TiCo4Al3 intermetallic (space group I4/mmm) | DFT-r2SCAN | V/N: 11.8 Å³ per atom
SmInO3 (space group Pnma) | DFT-r2SCAN | V/N: 13.4 Å³ per atom